When LiSbS3 (R3c) is calculated with r²SCAN+rVV10 (remark: doubtful: it includes the strain energy of another functional's geometry), the E_form is -0.5 eV atom⁻¹.
When orthorhombic Ce2CoAgIn (Pmc2_1) (+2% (100) biaxial strain) is calculated with MACE-MPA-0 (machine-learned potential), the elastic strain energy is 4.277 meV per atom and the average in-plane normal stress (+ tensile, − compressive) is 1.475 GPa.